Calculated properties

Q: What does DFT-r2SCAN give for HgSnSTe (R3m)?
A: The calculated band gap is 0.00 eV.

Task: estimate the DFT-r2SCAN result for MnCo₂Pt₅ (Cmmm) (remark: doubtful: it includes the strain energy of another functional's geometry).
Answer: energy of formation -0.25 eV/atom